With PBEsol, we obtain for orthorhombic Ta₂CrC₃ (space group Immm) a theoretical density of 12.08 g/cm3, an avg. NN distance rNN of 2.147 Å, a lattice parameter along the a axis of 3.095 Å, a b-axis lattice constant of 4.367 Å, a unit cell dimension c of 9.152 Å and an avg. NN distance at the Cr site (6 neighbors) of 2.151 Å.

Calculations on normal spinel magnesium gallate with PBEsol yield a theoretical density of 5.188 g/cm3, an avg. NN distance rNN of 1.979 Å, a lattice parameter along the a axis of 8.355 Å and a smallest separation between any gallium atom and another atom of 1.999 Å. In the lab, MgGa2O4 (Fd-3m) shows a density of 5.33 g/cm³ (inverse spinel) and a = 8.295 Å (spinel).

With PBE, we obtain for orthorhombic YAl₃N₄ (space group Cmmm) a theoretical density of 4.620 g/cm3, an avg. NN distance rNN of 2.094 Å, a lattice parameter along the a axis of 6.143 Å, a b-axis lattice constant of 8.576 Å, a unit cell dimension c of 3.082 Å and an avg. NN distance at the Al site (6 neighbors) of 2.130 Å.

Calculations on cubic MgNbO₃ (space group Pm3̄m) with PBEsol yield a theoretical density of 4.450 g/cm3, an avg. NN distance rNN of 2.139 Å, a lattice parameter along the a axis of 3.950 Å and an avg. NN distance at the Mg site (12 neighbors) of 2.793 Å.

With LDA, we obtain for MgHgSe2 (space group P-4m2) a theoretical density of 5.949 g/cm3, an avg. NN distance rNN of 2.568 Å, a lattice parameter along the a axis of 4.267 Å, a unit cell dimension c of 5.869 Å and an avg. NN distance at the Mg site (4 neighbors) of 2.547 Å.

Calculations on rhombohedral Mg₅S₂Se₂Te (space group R3m) with PBEsol yield a theoretical density of 3.019 g/cm3, an avg. NN distance rNN of 2.524 Å, a lattice parameter along the a axis of 4.192 Å, a unit cell dimension c of 51.08 Å and an avg. NN distance at the Mg site (4 neighbors) of 2.568 Å.

With PBEsol, we obtain for orthorhombic ZrNb₃O₈ (space group C222) a theoretical density of 5.647 g/cm3, an avg. NN distance rNN of 2.008 Å, a lattice parameter along the a axis of 5.706 Å, a b-axis lattice constant of 8.987 Å, a unit cell dimension c of 5.710 Å and an avg. NN distance at the Nb site (6 neighbors) of 2.046 Å.

Calculations on rhombohedral zinc silicon nitride (space group R3̄m) with PBEsol yield a theoretical density of 5.893 g/cm3, an avg. NN distance rNN of 1.986 Å, a lattice parameter along the a axis of 2.821 Å, a unit cell dimension c of 14.90 Å and an avg. NN distance at the Si site (6 neighbors) of 1.916 Å.